Crystal; System; Functional; Remark; Result
vitreous Zr2Al2O7; reaction Al-O + NH3 → Al-NH2 + H-O of one molecule with one Al-O bond, at one 1.96 Å bond picked as typical, with the attacked Al bonded to 5 O, and the leaving O to 1 Al and 2 Zr at angles of 102° and 139° to the bond, with the molecule beside it, before it reacts; r²SCAN+rVV10; "a learned potential made the glass; other bonds change too"; "net Bader charge of the aluminum atom under attack 2.51 e; Bader charge of the leaving oxygen -1.37 e; Bader charge of the nitrogen from the molecule -1.54 e; net atomic charge of the transferred H from Bader analysis 0.46 e"
amorphous Al2O3; reaction Al-O + NH3 → Al-NH2 + H-O of one molecule with one Al-O bond, at one 1.88 Å bond picked for a low transition state, with the attacked Al bonded to 5 O, and the leaving O to 3 Al at angles of 94° and 131° to the bond, at the transition state; r²SCAN+rVV10; "a learned potential made the glass; other bonds change too; the attacked bond doesn't fully break"; "net Bader charge of the aluminum atom under attack 2.51 e; Bader charge of the leaving oxygen -1.56 e; Bader charge of the nitrogen from the molecule -1.59 e; net atomic charge of the transferred H from Bader analysis 0.59 e"
amorphous AlN; reaction Al-N + H2 → Al-H + H-N of one molecule with one Al-N bond, at one 1.9 Å bond picked as typical, with the attacked Al bonded to 4 N, and the leaving N to 4 Al at angles of 112°, 116° and 121° to the bond, at the transition state; r²SCAN+rVV10; "a learned potential made the glass; the attacked bond doesn't fully break"; "net Bader charge of the aluminum atom under attack 2.42 e; Bader charge of the leaving nitrogen -2.08 e; atoms-in-molecules (AIM) net charge of the molecule's attacking hydrogen -0.50 e; net atomic charge of the transferred H from Bader analysis 0.13 e"
vitreous Al3O3N; reaction Al-O + H2O → Al-OH + H-O of one molecule with one Al-O bond, at one 1.77 Å bond picked for a low product, with the attacked Al bonded to 3 O and 1 N, and the leaving O to 3 Al at angles of 92° and 134° to the bond, in the product; r²SCAN+rVV10; "a learned potential made the glass; other bonds change too; the molecule splits at another bond first"; "net Bader charge of the aluminum atom under attack 2.46 e; Bader charge of the leaving oxygen -1.53 e; Bader charge of the oxygen from the molecule -1.53 e; net atomic charge of the transferred H from Bader analysis 0.64 e"